Q: What does LDA give for a neutral silicon interstitial in fluorite-type CoSi2 (24-atom cell)?
A: The electronic DOS in a window of about ±0.4 eV centered on the Fermi energy is 0.220 states/eV per atom.

Q: What does PBE give for Nb4Si3C in Pm-3m (remark: doubtful: the cell and its end members may not have kept one structure)?
A: The excess enthalpy over a mechanical mixture of Fm-3m NbC and Fm-3m NbSi is 277.7 meV per atom.

Task: estimate the PBEsol result for the (100) surface of RuPdGe2 in P21 (14.5 Å film).
Answer: E_vac − E_F 4.47 eV

Task: estimate the revPBE result for a (010)-oriented β-WP2 surface (5.6 Å film).
Answer: electronic DOS in a window of about ±0.2 eV centered on the Fermi energy 0.745 states/eV per atom